Computed values

compound  system  theory  remark  result
Si0.5Ge0.5(100)-(2×1):H (1 H per dimer atom)  reaction PCl3 → PCl2* + Cl* (opening one of the surface's Si-Ge bonds), supercell area of 1.22 nm²  rev-vdW-DF2//r²SCAN+rVV10  r2SCAN+rVV10 missed its lab check on barriers; a lower path may exist; one random arrangement of the alloy  reaction barrier from the adsorbed state 1.30 eV; TS energy relative to separated reactants 0.97 eV
(101)-oriented SiO2 in the alpha-cristobalite phase with 4.9 surface F atoms per nm²  etch step (*O)2SiF2 + CHF3(g) → (*O)SiF3 + *OCHF2 (CHF3 breaking the Si-O back bond; once the site has reacted with 1 HF), in-plane cell area of 1.63 nm²  HSE06-D3(BJ)//r²SCAN+rVV10 with a ωB97M-V cluster correction  r2SCAN+rVV10 missed its lab check on barriers  activation energy Ea with respect to the adsorbed reactant state 2.84 eV; barrier height relative to the separated reactants 2.63 eV; backward activation energy Ea,b 2.43 eV; Ea,overall (largest value of later-state energy minus earlier-state energy) 2.84 eV
a-SiBCN (8 at.% H, Si28B24N54C8H10 supercell)  reaction Si-C + HF → Si-F + H-C of one molecule with one Si-C bond, single bond of length 1.82 Å chosen for a low saddle-point energy, nearest neighbours 3 N and 1 C for the attacked Si, 1 B and 2 Si for the leaving C, angles to the bond at the latter 106° and 133°  r²SCAN on r²SCAN+rVV10 geometries  barely checked against measurements; the glass is a bond-switching model; other bonds change too; this glass's gap and easiest reactions may be those of defects; probably about 0.2 eV too low, to judge by coupled cluster on molecules; the attacked bond doesn't fully break  energy barrier relative to the most stable pre-reaction complex at the bond 0.19 eV
Si(100)-(2×1) fully terminated by H–Si–Si–OH dimers, all oriented the same way along the row  reaction O-H* + ZrCl4 → O-ZrCl3* + HCl (first ligand exchange), simulation cell of area 1.18 nm²  RPBE//r²SCAN+rVV10  r2SCAN+rVV10 missed its lab check on barriers  reaction barrier with respect to the adsorbed initial state 0.54 eV; ETS relative to the separated reactants 0.74 eV; reverse energy barrier from the product state before desorption 0.23 eV; overall activation energy (maximum energy increase from any state to any later state, including desorption) 0.74 eV